[PET-OMat-S (machine-learned potential)] Ni2AuAgPb4 (P2/m) (remark: without LO-TO splitting): ω_max(Γ) = 194 cm⁻¹
[PBEsol] K2SI3Br3 (Fmm2), +0.8% biaxial strain in the (001) plane (remark: doubtful): directionally averaged hole effective mass (harmonic mean) = 0.707 m_0